Formula  Case  Method  Remark  Thermodynamic energy threshold E_thr at 0 K [eV]
the gas-phase dissociative electron attachment e⁻ + WHF2 → WF2⁻ + H  -  PBE0-D3(BJ)//ωB97X-D3(BJ)  not checked against measurements; a ground state's spin is unsure  1.66
BiH + H⁺ + 2e⁻ channel in the electron ionization of gas-phase BiH2  -  CCSD(T)//ωB97X-D3(BJ)  not checked against measurements  15.68
MoOBr + Br⁺ + 2e⁻ channel in the electron ionization of gas-phase MoOBr2  -  CCSD(T)//ωB97X-D3(BJ)  not checked against measurements; some of this molecule's thresholds have a large triples correction  15.43
S⁻ + CS⁺ ion-pair channel of gas-phase CS2 under electron impact  -  CCSD(T)//ωB97X-D3(BJ)  not checked against measurements  13.76
electron-induced heterolytic cleavage of gas-phase MnCl into the Mn cation and the Cl anion  -  CCSD(T)//ωB97X-D3(BJ)  not checked against measurements  7.34
gas-phase dissociative ionization e⁻ + ZrCl3(NEt2) → ZrCl3 + NEt2⁺ (rearranged) + 2 e⁻  -  PBE0-D3(BJ)//ωB97X-D3(BJ)  not checked against measurements  8.95
the gas-phase dissociative ionization e⁻ + Ru(dmbd)(CO)3 → Ru(CO)3 + dmbd⁺ + 2 e⁻  dmbd: 2,3-dimethylbutadiene  B2GP-PLYP-D3(BJ)//ωB97X-D3(BJ)  not checked against measurements  11.50
gas-phase dissociative ionization e⁻ + RuCp(allyl)(CO) → RuCp(allyl) + CO⁺ + 2 e⁻  -  ωB97M-V//ωB97X-D3(BJ)  not checked against measurements  16.14
the gas-phase dissociative electron attachment e⁻ + WO2(OMe)2 → WO2(OMe) + OCH3⁻  -  PBE0-D3(BJ)//ωB97X-D3(BJ)  not checked against measurements  3.11
the gas-phase dissociative ionization e⁻ + Mo(CO)5(PF3) → Mo(CO)4(PF3) + CO⁺ + 2 e⁻  -  B2GP-PLYP-D3(BJ)//ωB97X-D3(BJ)  not checked against measurements  15.83
gas-phase dissociative ionization e⁻ + Mo(CO)5(CNMe) → Mo(CO)5 + CNMe⁺ + 2 e⁻  CNMe: methyl isocyanide  ωB97M-V//ωB97X-D3(BJ)  not checked against measurements  13.20
gas-phase dissociative ionization e⁻ + SbPhCl2 → SbCl2⁺ + Ph + 2 e⁻  -  B2GP-PLYP-D3(BJ)//ωB97X-D3(BJ)  not checked against measurements  11.29